Calculated properties

ferroelectric orthorhombic HfO$_2$, Y$_{Hf}$-Si$_{Hf}$, charge 0, spin 1/2, about C1 symmetry, nucleus: Hf with 7 O at 2.03 to 2.37 Å, 2.05 Å from the atom with the most spin | DD-PBE0 on HSE06 geometries (remark: a lower, rearranged state exists; the electron may be partly the host's own) | site spin magnetisation (Voronoi-cell integration): -0.007 electrons
4H-SiC, Ti$_{Si}$-P$_{C}$, 4H polytype, charge 0, spin 1/2, on the quasi-cubic site of C and the quasi-cubic site of Si, about Cs symmetry, nucleus: Si with 4 C at 1.83 to 1.90 Å, 3.23 Å from the atom with the most spin, mean of 2 alike | r²SCAN on HSE06 geometries (remark: not fully relaxed) | site spin magnetisation (Voronoi-cell integration): 0.007 electrons